First-principles data

[r²SCAN] Pb2Mn (I4/mcm) (remark: not the ground state): calculated band gap = 0.00 eV